Simulation summary

Na2Te2O7 [Imma], (001) surface
functional: DFT (r2SCAN)
remark: may be polar
surface energy: 1.12 J m⁻²